First-principles data

MoW3Se8 [P-6m2], at 2 GPa by PBE+D3(BJ) => hole mass (harmonic mean over directions) 0.815 m_e